Calculated properties

According to DD-PBE0 on HSE06 geometries, arsenic on the aluminum site in wurtzite AlN [P6$_{3}$mc] (q = -1, S = 1/2, approximate Cs symmetry) (remark: this charge is never the stable one) has a net spin magnetization summed over all Al sites of 0.14 electrons, a net spin magnetization summed over all As sites of 0.47 electrons and a net spin magnetization summed over all N sites of 0.39 electrons.

At the PBEsol on HSE06 geometries level, carbon at an interstitial site in corundum (Al$_{2}$O$_{3}$) (+1 charge state, S = 1/2, symmetry close to C1) (remark: this charge is never the stable one) shows a net spin magnetization summed over all Al sites of 0.05 electrons, a net spin magnetization summed over all C sites of 0.68 electrons and a net spin magnetization summed over all O sites of 0.27 electrons.

At the PBEsol on HSE06 geometries level, hydrogen at an interstitial site paired with aluminum on the hafnium site in monoclinic HfO$_{2}$ [P2$_{1}$/c] (+1 charge state, S = 1/2, symmetry close to C1) (remark: a lower, rearranged state exists) shows a net spin magnetization summed over all Al sites of 0.00 electrons, a net spin magnetization summed over all H sites of 0.00 electrons, a net spin magnetization summed over all Hf sites of -0.02 electrons and a net spin magnetization summed over all O sites of 1.02 electrons.

At the PBEsol on HSE06 geometries level, fluorine at an interstitial site paired with aluminum on the silicon site in alpha-quartz O$_{2}$Si [P3$_{2}$21] (+1 charge state, S = 1/2, symmetry close to C1) (remark: a lower, rearranged state exists; HSE06, which gave the structure, may spread the hole too far) shows a net spin magnetization summed over all Al sites of -0.01 electrons, a net spin magnetization summed over all F sites of 0.00 electrons, a net spin magnetization summed over all O sites of 1.02 electrons and a net spin magnetization summed over all Si sites of -0.01 electrons.